Calculations on the reaction SiHCl3(g) → SiHCl2* + Cl* (dissociative adsorption) at the two atoms of one dimer (bare Si and bare Si) on 2×1-reconstructed Si(001), otherwise Cl-terminated (lateral cell area of 2.36 nm²) with transition-state theory on HSE06-D3(BJ)//r²SCAN+rVV10 with a ωB97M-V cluster correction (remark: r2SCAN+rVV10 missed its lab check on barriers) yield a log10 of the reaction rate per free site in s⁻¹ from the gas at 1 Torr and 400 °C of 3.0, a log10 of the reaction rate per free site in s⁻¹ from the gas at 1 Torr and 600 °C of 2.6, a log10 of the reaction rate per free site in s⁻¹ from the gas at 1 Torr and 800 °C of 2.4, a log10 of the reaction rate per free site in s⁻¹ from the gas at 1 Torr and 1000 °C of 2.3, a log10 k (s⁻¹) for barrier crossing from the adsorbed state, 400 °C of 9.1 and a log10 k (s⁻¹) for barrier crossing from the adsorbed state, 600 °C of 9.8.

With transition-state theory on r²SCAN+rVV10, we obtain for the reaction O-Hf(NEtMe)3* + N2H4 → O-Hf(NEtMe)2(NHNH2)* + HNEtMe (co-reactant's ligand exchange; following O-H* + Hf(NEtMe)4 → O-Hf(NEtMe)3* + HNEtMe; the grafted Hf is bonded to one O and one OH of the surface) on α-cristobalite SiO2(101) with 4.9 single silanols per nm² (1.63 nm² cell) (remark: this method missed its lab check on barriers; a barrierless path may exist; a higher saddle may lie on the way; a lower path may exist) a log10 of the reaction rate per free site in s⁻¹ from the gas at 1 Torr and 200 °C of -0.8, a log10 of the reaction rate per free site in s⁻¹ from the gas at 1 Torr and 300 °C of -0.6, a log10 of the reaction rate per free site in s⁻¹ from the gas at 1 Torr and 400 °C of -0.4, a log10 k (s⁻¹) for barrier crossing from the adsorbed state, 100 °C of -2.7, a log10 k (s⁻¹) for barrier crossing from the adsorbed state, 200 °C of 0.5 and a log10 k (s⁻¹) for barrier crossing from the adsorbed state, 300 °C of 2.6.